{"compound": "(11-20) Zr6FeBi2 surface", "space_group": "P-62m", "system": "treated as non-magnetic", "method": "LDA", "surface energy γ [J/m2]": 1.5}